Simulation summary

[DFT-PBE] Cd8Se3STe4 in P3m1 (remark: doubtful: it includes the strain energy of another functional's geometry): mixing energy relative to Cd2STe and Cd2SeTe in the P3m1 structure = 0.076 meV/atom